compound; symmetry; case; theory; remark; result
alpha-aluminum oxide; R-3c; substitutional La on the Al site complexed with substitutional Si on the Al site (La_{Al}–Si_{Al}), defect charge of -1; r2SCAN; -; "Bader charge on a single Al atom at 3.7 Å from the defect centre 2.46 e; Bader charge on a single O atom at 4.0 Å from the defect centre -1.68 e; Bader charge on a single O atom at 4.1 Å from the defect centre -1.60 e; Bader charge on a single O atom at 4.2 Å from the defect centre -1.67 e; Bader charge on a single Al atom at 4.4 Å from the defect centre 2.50 e"
wurtzite GaN; P63mc; Al on Ga's site next to In on Ga's site, charge 0, atom: Al with 4 N at 1.87 to 1.90 Å, part of the defect; r2SCAN; -; ground-state q_Bader(Al) 2.41 e
AlN(0001) with a 3:4 ratio of adsorbed F to top-layer Al; -; "surface Al atom (bonded to F and 3 N; 1.7 Å below the adsorbate-free surface's top heavy atom; one of 2 alike) beside reacted HBr (split into Br (on Al) and H (on F)), adsorption density 1.00 nm⁻²"; r2SCAN on r2SCAN+rVV10 geometries; "the slab has an unscreened polarization field; other products may be lower"; "Bader atomic charge q(Al) in the electronic ground state 2.43 e; q_Bader(Al) with the core hole (hole charge included) 2.78 e"
rutile germania; P4_2/mnm; substitutional Al on the Ge site complexed with substitutional As on the Ge site (Al_{Ge}–As_{Ge}), charge 0, atom: Al with 6 O at 1.87 to 1.91 Å, part of the defect; r2SCAN; -; ground-state q_Bader(Al) 2.54 e